DFT results

AgLiSO4 (I-4), (100)-oriented surface, 12.7 Å thick; WC; ionization potential (IP): 6.60 eV